rVV10 predicts that C<sub>6</sub>H<sub>14</sub>N<sub>2</sub>Te<sub>10</sub> (P-1) (-2.4% uniaxial strain along [100]) has an electron band mass of 0.55 mₑ.
SOGGA predicts that C46H26Br6N8O12 (P-1) (remark: doubtful) has an electron band mass of 7.28 mₑ.
GGA-PBEsol gives orthorhombic barium silicide (+3.6% biaxial strain in the (100) plane, other dimensions held) an electron band mass of 0.37 mₑ.
GGA-PBEsol predicts that CaMoS4 (I41/a) has an electron band mass of 0.85 mₑ.